Crystal  Symmetry  Functional  Result
LiBC  P63/mmc  time-dependent LDA  energy loss at the strongest EEL peak by time-dependent density functional theory 23.7 eV
Sr5Mg6Hg4P10  C2/m  r2SCAN meta-GGA  largest principal effective mass of holes 1.08 m_0; splitting between the top two valence bands at the VBM 0.07 eV; minimum energy separation to the next conduction band for states near the CBM 0.03 eV; closest approach in energy of the top valence band to the next lower band around the VBM 0.02 eV; abs(Ec↑ − Ec↓) 0.00 eV; depth of the highest opposite-spin valence state below the valence band maximum 0.00 eV